Calculated properties

## gaseous TaH4, name: tantalum tetrahydride
binary-encounter-Bethe (BEB) theory on Hartree-Fock orbitals with an ωB97M-V threshold results
remark: not checked against measurements; Hartree-Fock's electronic state may differ from DFT's
total ionisation cross section σ_ion for 8 eV electrons: 0.00555 Å²
total ionisation cross section σ_ion for 10 eV electrons: 0.207 Å²
total ionisation cross section σ_ion for 12 eV electrons: 0.398 Å²
total ionisation cross section σ_ion for 15 eV electrons: 1.60 Å²
total ionisation cross section σ_ion for 20 eV electrons: 3.57 Å²
total ionisation cross section σ_ion for 30 eV electrons: 5.74 Å²

## gaseous Ta(NMe2), name: (dimethylamido)tantalum
binary-encounter-Bethe (BEB) theory on Hartree-Fock orbitals with an ωB97M-V threshold results
remark: not checked against measurements; its ionization threshold is unsure; Hartree-Fock's electronic state may differ from DFT's
total ionisation cross section σ_ion for 8 eV electrons: 0.486 Å²
total ionisation cross section σ_ion for 10 eV electrons: 1.75 Å²
total ionisation cross section σ_ion for 12 eV electrons: 3.10 Å²
total ionisation cross section σ_ion for 15 eV electrons: 4.85 Å²
total ionisation cross section σ_ion for 20 eV electrons: 7.71 Å²
total ionisation cross section σ_ion for 30 eV electrons: 11.4 Å²

## gaseous RhCp(CO)2, name: dicarbonyl(cyclopentadienyl)rhodium
binary-encounter-Bethe (BEB) theory on Hartree-Fock orbitals with an ωB97M-V threshold results
remark: not checked against measurements; Hartree-Fock's electronic state may differ from DFT's
total ionisation cross section σ_ion for 8 eV electrons: 0.0803 Å²
total ionisation cross section σ_ion for 10 eV electrons: 0.537 Å²
total ionisation cross section σ_ion for 12 eV electrons: 1.35 Å²
total ionisation cross section σ_ion for 15 eV electrons: 2.98 Å²
total ionisation cross section σ_ion for 20 eV electrons: 6.53 Å²
total ionisation cross section σ_ion for 30 eV electrons: 12.8 Å²

## gaseous ZrCl2(NEtMe), name: dichloro(ethylmethylamido)zirconium
binary-encounter-Bethe (BEB) theory on Hartree-Fock orbitals with an ωB97M-V threshold results
remark: not checked against measurements; Hartree-Fock's electronic state may differ from DFT's
total ionisation cross section σ_ion for 8 eV electrons: 0.185 Å²
total ionisation cross section σ_ion for 10 eV electrons: 0.516 Å²
total ionisation cross section σ_ion for 12 eV electrons: 1.01 Å²
total ionisation cross section σ_ion for 15 eV electrons: 3.07 Å²
total ionisation cross section σ_ion for 20 eV electrons: 7.68 Å²
total ionisation cross section σ_ion for 30 eV electrons: 14.1 Å²

## gaseous Mo(C6H6), name: (benzene)molybdenum
binary-encounter-Bethe (BEB) theory on Hartree-Fock orbitals with an ωB97M-V threshold results
remark: not checked against measurements; Hartree-Fock's electronic state may differ from DFT's
total ionisation cross section σ_ion for 8 eV electrons: 1.77 Å²
total ionisation cross section σ_ion for 10 eV electrons: 3.56 Å²
total ionisation cross section σ_ion for 12 eV electrons: 5.45 Å²
total ionisation cross section σ_ion for 15 eV electrons: 8.21 Å²
total ionisation cross section σ_ion for 20 eV electrons: 12.5 Å²
total ionisation cross section σ_ion for 30 eV electrons: 18.1 Å²

## gaseous TaMeCl3, name: trichloro(methyl)tantalum
binary-encounter-Bethe (BEB) theory on Hartree-Fock orbitals with an ωB97M-V threshold results
remark: not checked against measurements; Hartree-Fock's electronic state may differ from DFT's
total ionisation cross section σ_ion for 8 eV electrons: 0.0691 Å²
total ionisation cross section σ_ion for 10 eV electrons: 0.303 Å²
total ionisation cross section σ_ion for 12 eV electrons: 0.509 Å²
total ionisation cross section σ_ion for 15 eV electrons: 1.82 Å²
total ionisation cross section σ_ion for 20 eV electrons: 5.86 Å²
total ionisation cross section σ_ion for 30 eV electrons: 11.1 Å²

## gaseous Rh(EtCp)(C2H4)2, name: (ethylcyclopentadienyl)bis(ethylene)rhodium
binary-encounter-Bethe (BEB) theory on Hartree-Fock orbitals with an ωB97M-V threshold results
remark: not checked against measurements; Hartree-Fock's electronic state may differ from DFT's
total ionisation cross section σ_ion for 8 eV electrons: 0.204 Å²
total ionisation cross section σ_ion for 10 eV electrons: 0.912 Å²
total ionisation cross section σ_ion for 12 eV electrons: 2.25 Å²
total ionisation cross section σ_ion for 15 eV electrons: 5.20 Å²
total ionisation cross section σ_ion for 20 eV electrons: 11.7 Å²
total ionisation cross section σ_ion for 30 eV electrons: 21.6 Å²

## gaseous Si(NHtBu), name: (tert-butylamido)silicon
binary-encounter-Bethe (BEB) theory on Hartree-Fock orbitals with an ωB97M-V threshold results
remark: not checked against measurements
total ionisation cross section σ_ion for 8 eV electrons: 0.620 Å²
total ionisation cross section σ_ion for 10 eV electrons: 1.22 Å²
total ionisation cross section σ_ion for 12 eV electrons: 2.02 Å²
total ionisation cross section σ_ion for 15 eV electrons: 3.56 Å²
total ionisation cross section σ_ion for 20 eV electrons: 7.05 Å²
total ionisation cross section σ_ion for 30 eV electrons: 12.0 Å²

## gaseous W(CO)2, name: dicarbonyltungsten
binary-encounter-Bethe (BEB) theory on Hartree-Fock orbitals with an ωB97M-V threshold results
remark: not checked against measurements; Hartree-Fock's electronic state may differ from DFT's
total ionisation cross section σ_ion for 8 eV electrons: 0.0715 Å²
total ionisation cross section σ_ion for 10 eV electrons: 0.787 Å²
total ionisation cross section σ_ion for 12 eV electrons: 1.80 Å²
total ionisation cross section σ_ion for 15 eV electrons: 3.06 Å²
total ionisation cross section σ_ion for 20 eV electrons: 5.17 Å²
total ionisation cross section σ_ion for 30 eV electrons: 8.41 Å²

## gaseous InMe(OH), name: hydroxo(methyl)indium
binary-encounter-Bethe (BEB) theory on Hartree-Fock orbitals with an ωB97M-V threshold results
remark: not checked against measurements
total ionisation cross section σ_ion for 8 eV electrons: 0.0536 Å²
total ionisation cross section σ_ion for 10 eV electrons: 0.355 Å²
total ionisation cross section σ_ion for 12 eV electrons: 0.726 Å²
total ionisation cross section σ_ion for 15 eV electrons: 1.59 Å²
total ionisation cross section σ_ion for 20 eV electrons: 3.45 Å²
total ionisation cross section σ_ion for 30 eV electrons: 5.95 Å²

## gaseous Ca(allyl), name: (allyl)calcium
binary-encounter-Bethe (BEB) theory on Hartree-Fock orbitals with an ωB97M-V threshold results
remark: not checked against measurements
total ionisation cross section σ_ion for 8 eV electrons: 2.34 Å²
total ionisation cross section σ_ion for 10 eV electrons: 3.93 Å²
total ionisation cross section σ_ion for 12 eV electrons: 5.07 Å²
total ionisation cross section σ_ion for 15 eV electrons: 6.59 Å²
total ionisation cross section σ_ion for 20 eV electrons: 8.78 Å²
total ionisation cross section σ_ion for 30 eV electrons: 11.3 Å²

## gaseous Bi(NMe2)2, name: bis(dimethylamido)bismuth
binary-encounter-Bethe (BEB) theory on Hartree-Fock orbitals with an ωB97M-V threshold results
remark: not checked against measurements
total ionisation cross section σ_ion for 8 eV electrons: 0.345 Å²
total ionisation cross section σ_ion for 10 eV electrons: 1.05 Å²
total ionisation cross section σ_ion for 12 eV electrons: 2.11 Å²
total ionisation cross section σ_ion for 15 eV electrons: 4.08 Å²
total ionisation cross section σ_ion for 20 eV electrons: 8.34 Å²
total ionisation cross section σ_ion for 30 eV electrons: 14.6 Å²

## gaseous Ir(MeCp)2, name: bis(methylcyclopentadienyl)iridium
binary-encounter-Bethe (BEB) theory on Hartree-Fock orbitals with an ωB97M-V threshold results
remark: not checked against measurements; Hartree-Fock's electronic state may differ from DFT's
total ionisation cross section σ_ion for 8 eV electrons: 1.07 Å²
total ionisation cross section σ_ion for 10 eV electrons: 2.17 Å²
total ionisation cross section σ_ion for 12 eV electrons: 4.13 Å²
total ionisation cross section σ_ion for 15 eV electrons: 7.33 Å²
total ionisation cross section σ_ion for 20 eV electrons: 14.1 Å²
total ionisation cross section σ_ion for 30 eV electrons: 24.2 Å²

## gaseous RuEt(CO), name: carbonyl(ethyl)ruthenium
binary-encounter-Bethe (BEB) theory on Hartree-Fock orbitals with an ωB97M-V threshold results
remark: not checked against measurements; Hartree-Fock's electronic state may differ from DFT's
total ionisation cross section σ_ion for 8 eV electrons: 0.0673 Å²
total ionisation cross section σ_ion for 10 eV electrons: 0.427 Å²
total ionisation cross section σ_ion for 12 eV electrons: 1.39 Å²
total ionisation cross section σ_ion for 15 eV electrons: 2.85 Å²
total ionisation cross section σ_ion for 20 eV electrons: 5.72 Å²
total ionisation cross section σ_ion for 30 eV electrons: 10.0 Å²

## gaseous Ru(NH3), name: ammineruthenium
binary-encounter-Bethe (BEB) theory on Hartree-Fock orbitals with an ωB97M-V threshold results
remark: not checked against measurements; Hartree-Fock's electronic state may differ from DFT's; a ground state's spin is unsure
total ionisation cross section σ_ion for 8 eV electrons: 1.38 Å²
total ionisation cross section σ_ion for 10 eV electrons: 2.37 Å²
total ionisation cross section σ_ion for 12 eV electrons: 3.37 Å²
total ionisation cross section σ_ion for 15 eV electrons: 4.73 Å²
total ionisation cross section σ_ion for 20 eV electrons: 6.48 Å²
total ionisation cross section σ_ion for 30 eV electrons: 8.63 Å²

## gaseous SiF2(NEt2), name: (diethylamido)difluorosilicon
binary-encounter-Bethe (BEB) theory on Hartree-Fock orbitals with an ωB97M-V threshold results
remark: not checked against measurements
total ionisation cross section σ_ion for 8 eV electrons: 0.000847 Å²
total ionisation cross section σ_ion for 10 eV electrons: 0.210 Å²
total ionisation cross section σ_ion for 12 eV electrons: 0.539 Å²
total ionisation cross section σ_ion for 15 eV electrons: 1.40 Å²
total ionisation cross section σ_ion for 20 eV electrons: 4.29 Å²
total ionisation cross section σ_ion for 30 eV electrons: 9.61 Å²

## gaseous BCl(NEtMe), name: chloro(ethylmethylamido)boron
binary-encounter-Bethe (BEB) theory on Hartree-Fock orbitals with an ωB97M-V threshold results
remark: not checked against measurements
total ionisation cross section σ_ion for 8 eV electrons: 0.0477 Å²
total ionisation cross section σ_ion for 10 eV electrons: 0.328 Å²
total ionisation cross section σ_ion for 12 eV electrons: 0.726 Å²
total ionisation cross section σ_ion for 15 eV electrons: 1.87 Å²
total ionisation cross section σ_ion for 20 eV electrons: 5.02 Å²
total ionisation cross section σ_ion for 30 eV electrons: 9.82 Å²

## gaseous RuF(CO)4, name: tetracarbonylfluororuthenium
binary-encounter-Bethe (BEB) theory on Hartree-Fock orbitals with an ωB97M-V threshold results
remark: not checked against measurements; Hartree-Fock's electronic state may differ from DFT's
total ionisation cross section σ_ion for 8 eV electrons: 0.00899 Å²
total ionisation cross section σ_ion for 10 eV electrons: 0.171 Å²
total ionisation cross section σ_ion for 12 eV electrons: 0.363 Å²
total ionisation cross section σ_ion for 15 eV electrons: 1.07 Å²
total ionisation cross section σ_ion for 20 eV electrons: 2.93 Å²
total ionisation cross section σ_ion for 30 eV electrons: 7.68 Å²

## gaseous Ni(CO)2(CNMe), name: dicarbonyl(methyl isocyanide)nickel
binary-encounter-Bethe (BEB) theory on Hartree-Fock orbitals with an ωB97M-V threshold results
remark: not checked against measurements; its ionization threshold is unsure; Hartree-Fock's electronic state may differ from DFT's
total ionisation cross section σ_ion for 8 eV electrons: 0.0778 Å²
total ionisation cross section σ_ion for 10 eV electrons: 0.285 Å²
total ionisation cross section σ_ion for 12 eV electrons: 0.616 Å²
total ionisation cross section σ_ion for 15 eV electrons: 1.30 Å²
total ionisation cross section σ_ion for 20 eV electrons: 3.37 Å²
total ionisation cross section σ_ion for 30 eV electrons: 7.68 Å²

## gaseous MnH(CO)2, name: dicarbonylhydridomanganese
binary-encounter-Bethe (BEB) theory on Hartree-Fock orbitals with an ωB97M-V threshold results
remark: not checked against measurements; Hartree-Fock's electronic state may differ from DFT's; a ground state's spin is unsure
total ionisation cross section σ_ion for 8 eV electrons: 0.0993 Å²
total ionisation cross section σ_ion for 10 eV electrons: 0.362 Å²
total ionisation cross section σ_ion for 12 eV electrons: 0.831 Å²
total ionisation cross section σ_ion for 15 eV electrons: 1.55 Å²
total ionisation cross section σ_ion for 20 eV electrons: 2.85 Å²
total ionisation cross section σ_ion for 30 eV electrons: 5.43 Å²

## gaseous HfCl(OMe)2, name: chlorodimethoxohafnium
binary-encounter-Bethe (BEB) theory on Hartree-Fock orbitals with an ωB97M-V threshold results
remark: not checked against measurements; Hartree-Fock's electronic state may differ from DFT's
total ionisation cross section σ_ion for 8 eV electrons: 0.253 Å²
total ionisation cross section σ_ion for 10 eV electrons: 0.645 Å²
total ionisation cross section σ_ion for 12 eV electrons: 0.965 Å²
total ionisation cross section σ_ion for 15 eV electrons: 2.59 Å²
total ionisation cross section σ_ion for 20 eV electrons: 5.77 Å²
total ionisation cross section σ_ion for 30 eV electrons: 10.6 Å²

## gaseous CoMe, name: methylcobalt
binary-encounter-Bethe (BEB) theory on Hartree-Fock orbitals with an ωB97M-V threshold results
remark: not checked against measurements; Hartree-Fock's electronic state may differ from DFT's
total ionisation cross section σ_ion for 8 eV electrons: 0.0715 Å²
total ionisation cross section σ_ion for 10 eV electrons: 0.486 Å²
total ionisation cross section σ_ion for 12 eV electrons: 0.993 Å²
total ionisation cross section σ_ion for 15 eV electrons: 1.78 Å²
total ionisation cross section σ_ion for 20 eV electrons: 3.11 Å²
total ionisation cross section σ_ion for 30 eV electrons: 4.85 Å²

## gaseous MgCp, name: (cyclopentadienyl)magnesium
binary-encounter-Bethe (BEB) theory on Hartree-Fock orbitals with an ωB97M-V threshold results
remark: not checked against measurements
total ionisation cross section σ_ion for 8 eV electrons: 0.565 Å²
total ionisation cross section σ_ion for 10 eV electrons: 1.76 Å²
total ionisation cross section σ_ion for 12 eV electrons: 3.07 Å²
total ionisation cross section σ_ion for 15 eV electrons: 4.65 Å²
total ionisation cross section σ_ion for 20 eV electrons: 7.47 Å²
total ionisation cross section σ_ion for 30 eV electrons: 11.2 Å²

## gaseous ZrClBr, name: bromochlorozirconium
binary-encounter-Bethe (BEB) theory on Hartree-Fock orbitals with an ωB97M-V threshold results
remark: not checked against measurements; its ionization threshold is unsure; Hartree-Fock's electronic state may differ from DFT's
total ionisation cross section σ_ion for 8 eV electrons: 0.103 Å²
total ionisation cross section σ_ion for 10 eV electrons: 0.476 Å²
total ionisation cross section σ_ion for 12 eV electrons: 1.03 Å²
total ionisation cross section σ_ion for 15 eV electrons: 3.09 Å²
total ionisation cross section σ_ion for 20 eV electrons: 6.20 Å²
total ionisation cross section σ_ion for 30 eV electrons: 9.59 Å²